Simulation summary

* gas-phase reaction TiCl3(NHEt) → TiCl3 + NHEt: r2SCAN-D4//PBE0-D3(BJ) (remark: not checked against measurements) bond dissociation enthalpy at 298 K 326.4 kJ/mol
* the gas-phase reaction BeMe2 → BeMe + Me: ωB97M-V//PBE0-D3(BJ) (remark: not checked against measurements) bond dissociation enthalpy at 298 K 406.0 kJ/mol, free energy change ΔG for the reaction at 298 K, 1 bar 364 kJ/mol, free energy change ΔG for the reaction at 500 K, 1 bar 334 kJ/mol, free energy change ΔG for the reaction at 700 K, 1 bar 304 kJ/mol
* the gas-phase reaction SbH2(NH2) → SbH2 + NH2: r2SCAN-D4//PBE0-D3(BJ) (remark: not checked against measurements) bond dissociation enthalpy at 298 K 237.5 kJ/mol
* the gas-phase reaction Li(acnac) → Li + acnac, acnac: 4-methylamino-3-penten-2-onato: r2SCAN-D4//PBE0-D3(BJ) (remark: not checked against measurements) bond dissociation enthalpy at 298 K 417.9 kJ/mol
* gas-phase reaction GaCl3(NH2Me) → GaCl3 + MeNH2: r2SCAN-D4//PBE0-D3(BJ) (remark: this method missed its lab check) bond dissociation enthalpy at 298 K 148.0 kJ/mol
* the gas-phase reaction ScCp2(nPr) → ScCp2 + nPr: ωB97M-V//PBE0-D3(BJ) (remark: not checked against measurements) bond dissociation enthalpy at 298 K 249.6 kJ/mol, free energy change ΔG for the reaction at 298 K, 1 bar 185 kJ/mol, free energy change ΔG for the reaction at 500 K, 1 bar 142 kJ/mol, free energy change ΔG for the reaction at 700 K, 1 bar 100 kJ/mol
* gas-phase reaction GeCl3(acac) → GeCl3 + acac, acac: acetylacetonato: CCSD(T)//PBE0-D3(BJ) (remark: not checked against measurements) bond dissociation enthalpy at 298 K 294.6 kJ/mol
* gas-phase reaction BH3(py) → BH3 + pyridine, py: pyridine: r2SCAN-D4//PBE0-D3(BJ) (remark: this method missed its lab check) bond dissociation enthalpy at 298 K 150.8 kJ/mol
* gas-phase reaction GaEt3(OMe2) → GaEt3 + Me2O: ωB97M(2)//PBE0-D3(BJ) (remark: this method missed its lab check) bond dissociation enthalpy at 298 K 53.4 kJ/mol
* gas-phase reaction IF5 → IF4 + F: ωB97M-V//PBE0-D3(BJ) (remark: not checked against measurements) bond dissociation enthalpy at 298 K 380.0 kJ/mol, free energy change ΔG for the reaction at 298 K, 1 bar 333 kJ/mol, free energy change ΔG for the reaction at 500 K, 1 bar 301 kJ/mol, free energy change ΔG for the reaction at 700 K, 1 bar 269 kJ/mol
* gas-phase reaction Ti(CH2Ph)Cl3 → TiCl3 + CH2Ph: r2SCAN-D4//PBE0-D3(BJ) bond dissociation enthalpy at 298 K 184.2 kJ/mol
* the gas-phase reaction Ta(iPr)Cl4 → TaCl4 + iPr: PBE0-D3(BJ) bond dissociation enthalpy at 298 K 190.5 kJ/mol, ΔrS(298 K, 1 bar) 190 J/(mol K)